First-principles data

At the BLYP level, Te replacing Se in a sheet of InGaSSe (on 1 of 9 sublattice sites) (remark: doubtful) shows an ionization energy of 5.66 eV. At the PW91 level, Fe2RhCo(110) surface (space group P4/mmm) (6.1 Å thick film) shows a density of states within about 0.2 eV of the Fermi level of 0.677 states/eV per atom, a spin polarisation near the Fermi level of -52.45 % and a largest spin moment on one atom of 3.093 μB. According to GGA-PBE, CoPd(100) surface (space group C2/m) (4.4 Å thick film) has a mean distance to the nearest neighbour of 2.476 Å, a distance between the film's outermost nuclei of 2.300 Å and a shortest distance between two atoms of 2.391 Å. At the HSE06@PBE level, CsCNS(100) surface (space group Pnma) (12.3 Å thick film) shows an ionization energy of 6.27 eV. At the GGA-PBEsol level, TiGe2O6(001) surface (space group C2) (17.3 Å thick film) shows an ionization energy of 8.37 eV. According to rev-vdW-DF2, a sheet of SnGeS2 (space group P21/m) (1 layer) has an electron affinity of 4.00 eV. According to GGA-PBEsol, the (111) surface of L12 AgPt3 (space group Pm-3m) (4.5 Å film) has a work function of 5.42 eV. According to vdW-DF-cx, TaWS4 (space group Cm) (remark: doubtful: it includes the strain energy of another functional's geometry) has a formation energy of -1.15 eV per atom.